Simulation summary

AgYSeTe in Cmm2, neutral antisite selenium on the silver sublattice, 32-atom cell
functional: HSE06
computed largest gap near EF: 1.301 eV
computed highest occupied to lowest unoccupied eigenvalue gap: 0.000 eV

Mn5Rh intermetallic in P-62m, (10-10) surface, 11.3 Å film
functional: PBEsol
remark: doubtful: the cells may be in different spin or electronic states, so their differences needn't come from the stated change
E_vac − EF: 4.4 eV

ZrHf2S3Se3 in R3
functional: HSE12
computed band gap: 1.6 eV

francium iron fluoride (Fr3FeF6) in Fm-3m, (110) surface, 6.8 Å film
functional: r2SCAN
magnetization M: 0.5 Bohr magnetons per atom

IrAsTe in P213, neutral antisite iridium on the tellurium sublattice, 48-atom cell
functional: BEEF-vdW
net magnetic moment of the simulation cell (spin only): 0.998 Bohr magnetons
maximum atom-resolved spin moment: 0.429 Bohr magnetons

indium aluminum arsenide (InAl5As6) in C2, (100) surface, 12.2 Å film
functional: HSEsol
electron affinity (EA): 4.1 eV

LaPdSi in P213
functional: PBEsol
Hill-averaged Poisson ratio: 0.398

CuPt-ordered In2PAs(11-20) slab, 6.3 Å film
functional: WC
electron affinity (EA): 4.4 eV

Ag2CuZn3 in Cmmm
functional: HSE12
computed band gap: 0.0 eV

RuCo2Ni intermetallic in R3m
functional: r2SCAN
magnetization M: 1.3 Bohr magnetons per atom

Ga2In2S3Se3 in R3, gallium-site zinc (site 2 of 2), 25% Zn
functional: r2SCAN
unit-cell edge length a: 6.506 Å
lattice constant c: 17.91 Å
average nearest-neighbor distance at the 6-coordinate dopant site: 2.581 Å
relative variation of the volume per atom: -0.176 %

zirconium nitride (Zr2N) in P-3m1, neutral interstitial hydrogen, 27-atom cell, N-rich
functional: r2SCAN+SOC
remark: doubtful: it includes the strain energy of another functional's geometry
formation energy E_f: -1.2 eV

YRhZn intermetallic in P-62m, (10-10) surface, 6.1 Å film
functional: MS-PBEl
mean density of states in a window of roughly ±0.2 eV centred on EF: 0.551 states/eV per atom

potassium copper sulfide (KCu4S3) in P4/mmm
functional: HSE12s
mean density of states in a window of roughly ±0.4 eV centred on EF: 0.368 states/eV per atom

cadmium(II) sulfide (CdS) in P42/mnm
functional: GW (G0W0@r2SCAN)
computed band gap: 2.3 eV
observed: CdS (P63mc): band gap 2.53 eV (298 K)

NbW2Ge2Si4 in Fmm2
functional: PBEsol
volume per atom: 14 Å³ per atom